First-principles data

Compound  Symmetry  System  Theory  Result
SrAlPt2Ga4  Amm2  on the lattice of SrMgPt2Ga4  WC  D(E) averaged from about 0.2 eV below to about 0.2 eV above EF 0.382 states/eV per atom
BaZnAl3  I4mm, No. 107  -  r2SCAN+SOC  formation energy -0.29 eV/atom